| crystal | space group | case | theory | remark | heat of formation [eV atom⁻¹] |
|---|---|---|---|---|---|
| CsRbIn2Br4 | C2 | - | optPBE-vdW | - | -1.50 |
| monoclinic Mo4S5Se2Te | Pm | two-dimensional crystal, number of layers: 1 | LDA | doubtful: it includes the strain energy of another functional's geometry | -0.82 |
| orthorhombic Al4MoTi | Imma | - | r²SCAN | - | -0.34 |
| monoclinic In2CaTeS3 | C2 | - | r²SCAN | - | -1.04 |